r2SCAN + T-matrix and Boltzmann transport predicts that the F_C defect in 4H-SiC (4H polytype, hexagonal (h) C site, neutral, 1 unpaired electron, F relaxed off the site, 1e20 defects/cm³) (remark: this method missed its lab check; leaves out scattering by the defect's spin or reorientation; rough, as a distortion around the defect is nearly unstable) has an avg. phonon-defect scattering rate (ΔIFC only, f = 2 THz) of 0.87 ns⁻¹, an avg. phonon-defect scattering rate (ΔIFC only, f = 3 THz) of 6.7 ns⁻¹, an avg. phonon-defect scattering rate (ΔIFC only, f = 4 THz) of 63 ns⁻¹, an avg. phonon-defect scattering rate (ΔIFC only, f = 6 THz) of 190 ns⁻¹, an avg. phonon-defect scattering rate (ΔIFC only, f = 8 THz) of 160 ns⁻¹ and an avg. phonon-defect scattering rate (ΔIFC only, f = 12 THz) of 100 ns⁻¹.